r2SCAN+rVV10 gives AgAuHgP2 [Cmcm] a V/N of 21 Å³/atom.